Crystal; Space group; Functional; Result
MnInAlSe4; I-4; r2SCAN+rVV10; "number of electrons in occupied 3d states per Mn atom 5.3; occupied Mn 3d band center relative to the valence band maximum -2.47 eV; number of electrons in occupied 5s states per In atom 1.0; occupied In 5s band center relative to the valence band maximum -5.91 eV; number of electrons in occupied 5p states per In atom 1.6; number of electrons in occupied 3p states per Al atom 1.7"
Cs2RbBiCl6; P21/c; r2SCAN+rVV10; theoretical lowest direct energy gap with spin–orbit effects 3.38 eV
BaMgRuGa2; P4/mmm; DFT-r2SCAN; "ε_2^inter(0.5 eV) 0.85; ε_2^inter(0.75 eV) 1.5; ε_2^inter(1 eV) 2.0; ε_2^inter(1.25 eV) 3.5; ε_2^inter(1.5 eV) 6.2; ε_2^inter(2 eV) 9.8"
MgPd9Bi2; P4/mmm; DFT-r2SCAN; average volume per atom 16.5 A^3/atom
HfRhCu; Cmcm; DFT-r2SCAN; "N(E_F) including spin-orbit coupling 0.61 per eV per atom; atomisation energy per atom including spin-orbit effects 5.66 eV per atom"
VMoRhIr; Pmmm; DFT-r2SCAN; "σ_abs/V for a small spherical nanoparticle in water at λ = 400–700 nm 7.4 μm²/μm³; σ_abs/V for a small spherical nanoparticle in water at λ = 700–1350 nm 3.7 μm²/μm³"
Pd2Pt6Ga; P42/mnm; DFT-r2SCAN; average volume per atom 15.0 A^3/atom
MgTiNiCu; F-43m; DFT-r2SCAN; "number of electrons in occupied 3d states per Ti atom 3.1; occupied Ti 3d band centre relative to E_F -1.90 eV; number of electrons in occupied 3d states per Ni atom 8.9; occupied Ni 3d band centre relative to E_F -2.01 eV; number of electrons in occupied 3d states per Cu atom 9.7; occupied Cu 3d band centre relative to E_F -3.53 eV"
Zr8Rh3Cu; P4/mmm; DFT-r2SCAN; "elastic stiffness constant C11 204 GPa; elastic stiffness constant C12 104 GPa; elastic stiffness constant C13 101 GPa; elastic stiffness constant C33 176 GPa; elastic stiffness constant C44 61.6 GPa; elastic stiffness constant C66 46.7 GPa"
FrLiSnF6; P312; DFT-HSE06; "theoretical direct gap E_g^dir 7.47 eV; theoretical E_gap with SO coupling 6.95 eV; theoretical lowest direct energy gap with spin–orbit effects 7.00 eV"
YbNi4Au; F-43m; DFT-r2SCAN; Fermi-level density of states 1.56 per eV per atom
Ba2Eu2BiSbO; I4mm; r2SCAN+rVV10; Fermi-level density of states 0.081 per eV per atom
CuC10N3H9Cl2; C2; r2SCAN+rVV10; heat of formation -0.13 eV per atom
C16H17NO2S; P21; r2SCAN+rVV10 shifted to the HSE06 gap; "n(589 nm) at 3° from the a axis 1.65; real part of the refractive index for E ∥ b at 589 nm 1.78; refractive index at 589 nm nearly normal to the ab plane 1.89"
Ag6Al; R-3; DFT-r2SCAN; "average atomic basin volume of silver from Bader analysis 17.8 Å^3; average atomic basin volume of aluminum from Bader analysis 12.1 Å^3"
Y2Ta4Zn3C3; C2/c; DFT-r2SCAN; "N(E_F) including spin-orbit coupling 0.40 per eV per atom; atomisation energy per atom including spin-orbit effects 6.02 eV per atom"